Simulation summary

CuNiScZr (space group Amm2) / r2SCAN / CIELAB lightness L*: 78 / CIE a*: 3 / CIELAB yellow-blue coordinate b*: 6 / chroma (C*<sub>ab</sub>): 6
Sc4Mg3Pd (space group P4/mmm) / r2SCAN / CIELAB lightness L*: 77 / CIE a*: 1 / CIELAB yellow-blue coordinate b*: 1 / chroma (C*<sub>ab</sub>): 1
AuBiZn (space group R-3m) / r2SCAN+rVV10 / CIELAB lightness L*: 89 / CIE a*: -1 / CIELAB yellow-blue coordinate b*: -1 / chroma (C*<sub>ab</sub>): 1
BiLaPd<sub>4</sub> (space group F-43m) / r2SCAN / CIELAB lightness L*: 77 / CIE a*: -1 / CIELAB yellow-blue coordinate b*: 0.00 / chroma (C*<sub>ab</sub>): 1
In<sub>2</sub>NiPt<sub>2</sub>ZnZr<sub>3</sub> (space group Amm2) / r2SCAN / CIELAB lightness L*: 79 / CIE a*: -2 / CIELAB yellow-blue coordinate b*: 3 / chroma (C*<sub>ab</sub>): 4
Ge<sub>2</sub>TeZr<sub>5</sub> (space group I4/mcm) / r2SCAN / CIELAB lightness L*: 74 / CIE a*: 3 / CIELAB yellow-blue coordinate b*: 2 / chroma (C*<sub>ab</sub>): 4
AgCuSc<sub>2</sub> (space group P4/mmm) / r2SCAN / CIELAB lightness L*: 68 / CIE a*: 11 / CIELAB yellow-blue coordinate b*: 7 / chroma (C*<sub>ab</sub>): 13
Ir<sub>2</sub>RuW (space group Cmcm) / r2SCAN / CIELAB lightness L*: 82 / CIE a*: -2 / CIELAB yellow-blue coordinate b*: -2 / chroma (C*<sub>ab</sub>): 2
MnP-type NiSi / r2SCAN / CIELAB lightness L*: 77 / CIE a*: -4 / CIELAB yellow-blue coordinate b*: 4 / chroma (C*<sub>ab</sub>): 5
CuAl3 (space group P42/n) / r2SCAN / CIELAB lightness L*: 92 / CIE a*: -1 / CIELAB yellow-blue coordinate b*: -2 / chroma (C*<sub>ab</sub>): 2
AlBa<sub>2</sub>Ge<sub>2</sub>Li (space group Ibam) / r2SCAN / CIELAB lightness L*: 74 / CIE a*: 1 / CIELAB yellow-blue coordinate b*: -2 / chroma (C*<sub>ab</sub>): 2
ordered LaMg<sub>0.75</sub>Zn<sub>0.25</sub> (space group P4/mmm) / r2SCAN / CIELAB lightness L*: 82 / CIE a*: 1 / CIELAB yellow-blue coordinate b*: 0.00 / chroma (C*<sub>ab</sub>): 1
Pt3Au5 (space group P2/m) / r2SCAN / CIELAB lightness L*: 84 / CIE a*: 1 / CIELAB yellow-blue coordinate b*: 6 / chroma (C*<sub>ab</sub>): 7
AuGa<sub>2</sub>Zn<sub>6</sub> (space group Immm) / r2SCAN / CIELAB lightness L*: 86 / CIE a*: 6 / CIELAB yellow-blue coordinate b*: -1 / chroma (C*<sub>ab</sub>): 6
AuMgScSn (space group Pmmm) / r2SCAN / CIELAB lightness L*: 79 / CIE a*: -1 / CIELAB yellow-blue coordinate b*: 1 / chroma (C*<sub>ab</sub>): 1
AlErPt (space group Pnma) / r2SCAN / CIELAB lightness L*: 77 / CIE a*: 5 / CIELAB yellow-blue coordinate b*: 2 / chroma (C*<sub>ab</sub>): 5